Simulation summary

We ran r²SCAN on recoil-free γ-ray resonance absorption by iridium-193 in IrK3O5 (P3121) and found that its quadrupole splitting (Ir) is -10.95 mm/s, its field gradient Vzz (Ir) is -71.0 ×10²¹ V/m² and its field gradient's asymmetry (Ir) is 0.06.